Crystal  Symmetry  Case  Theory  Remark  Result  experimental value
monoclinic AsTe₂  #14  temperature: 900, bands: hse06, carriers: electrons, doping: 19  strained cells' levels (r2SCAN, without spin-orbit coupling)  -  CBM deformation potential E_def 1.9 eV  -
orthorhombic KW₂N₄  #25  -  r2SCAN meta-GGA  -  spectral width of the hyperbolic region 0.00 eV; CIE 1976 a,b chroma 2; L* value 51; a* (redness/greenness) 2; CIE 1976 colour parameter b* 1; lowest plasma energy ħω_p over all polarisations 0.15 eV  -
MnP-type PtGe  #62  -  r2SCAN, from the Fermi surface  -  mean plasma frequency 4.55 eV  -
NaAlTe2  I4/mcm  -  r2SCAN+rVV10  -  formation energy -0.81 eV/atom  -
tetragonal ThRh₂Zn  #123  spin-orbit: if heavy  the Boltzmann equation for a metal (r2SCAN, scaled by Ziman's formula, with PBEsol's spin-orbit correction)  -  ρph(77 K) from Ziman's formula (r2SCAN, with any SOC correction) 5.88 μΩ·cm  -
tetragonal Ta₄WC₄  #87  -  r2SCAN meta-GGA  -  theoretical band gap 0.00 eV  -
monoclinic Nb₂NiTe₆  #12  (001) facet, spin-restricted  r2SCAN+rVV10  -  E_surf 0.25 J m-2  -
trigonal Dy₂O₂Se  #164  -  HSE06 hybrid DFT  4f levels left out  theoretical minimum direct band gap 3.33 eV; theoretical band gap including spin-orbit coupling 2.97 eV  -
Hf2TaO2N3  Cmcm  -  r2SCAN meta-GGA  -  theoretical band gap 2.28 eV  -
Rb3Ba2W2O8(AsO4)  P-1  -  r2SCAN0  -  theoretical minimum direct band gap 6.50 eV; calculated density 4.64 g/cm3  -
hexagonal KNaO₂  #194  -  B3LYP  -  formation energy -1.20 eV/atom  -
orthorhombic GaVO₄  #63  carriers: holes  a model fitted to full electron-phonon transport (PBEsol, on bands fitted to HSE06's)  -  peak directionally averaged thermoelectric power factor for holes, predicted by a model fit to full matrix elements 4.1 μW/(cm K²)  -
trigonal Li₄Ag₂Te₃  #164  -  r2SCAN+D4  -  modulus of rigidity 17 GPa; Young's modulus 44 GPa  -
rhombohedral AlSi₄C₄N  #160  -  HSE06 hybrid DFT  -  theoretical band gap 3.34 eV  -
orthorhombic VO₂Cl  #62  gap: HSE06, wavelength: 589, thickness: 500  r2SCAN+rVV10 with independent particles and HSE06's gap, where absorption reaches 1 per μm  by direct transitions alone, 0.10 eV above the indirect gap  E(α = 1 μm⁻¹) 3.48 eV  -
KNdO2  P63/mmc  -  r2SCAN+rVV10  -  formation energy -2.88 eV/atom  -
monoclinic CaThNb₂O₈  #5  -  r2SCAN meta-GGA  -  net magnetization 0.00 μB/atom  -
MgTiTaN3  P-6m2  -  r2SCAN meta-GGA  -  modulus of rigidity 177 GPa; Young's modulus 431 GPa  -
MoO3  P63  -  HSE06 hybrid DFT  -  formation energy -1.80 eV/atom  MoO3 (molybdite, Pnma): formation enthalpy = -745.2 kJ/mol (298.15 K)
orthorhombic KCuTe₂Se₂  #19  -  r2SCAN meta-GGA  -  formation energy -0.45 eV/atom  -
tetragonal HgGa₂SiAs₄  #121  -  HSE06 hybrid DFT  -  net magnetization 0.00 μB/atom  -
monoclinic MgZn₄InAlO₈  #6  temperature: 300, carriers: electrons, doping: 19  AMSET in r2SCAN  -  electron mobility at 300 K (AMSET) 134 cm²/(V s); thermoelectric power from AMSET for 10¹⁹ electrons/cm³ at 300 K -130 μV K⁻¹; AMSET power factor at 300 K and optimal electron doping 2.6 μW/(cm K²)  -
LiAg3Si2O6  Pc  -  r2SCAN+rVV10  -  net magnetization 0.00 μB/atom  -
cubic V₆GeSi  #200  -  r2SCAN meta-GGA  the magnetic order is undecided  largest site-resolved magnetic moment 0.16 Bohr magnetons; saturation magnetization 0.15 T; magnitude of the spin polarisation of the Fermi-level density of states 43 %; energy change from FM to the most stable non-FM ordering 3.6 meV per magnetic atom  -